## Cs$_2$ZnGeCl$_6$ [Fm$\bar{3}$m]
hybrid DFT (HSE06) results
formation energy from the elements: -1.46 eV/atom

## YAu$_2$Ga$_2$ [I4/mmm]
DFT (PBEsol) results
formation energy from the elements: -0.63 eV/atom

## MgCuZnCdSe4 [I-4]
MACE-MPA-0 (machine-learned potential) results
formation energy from the elements: -0.64 eV/atom

## Ti$_6$P [P$\bar{3}$1m]
DFT (PBEsol) results
formation energy from the elements: -0.24 eV/atom

## RbGaO$_2$ [I$\bar{4}$2d]
SCAN results
remark: doubtful: it includes the strain energy of another functional's geometry
formation energy from the elements: -2.04 eV/atom

## Ru$_2$PtAl$_3$ [P4/mmm]
DFT (r2SCAN) results
formation energy from the elements: -0.90 eV/atom

## Ir$_{10}$NiPt [I4/mmm]
hybrid DFT (HSE06) results
formation energy from the elements: 0.04 eV/atom

## TaW$_2$Mo [Pm]
r2SCAN+SOC results
formation energy from the elements: -0.08 eV/atom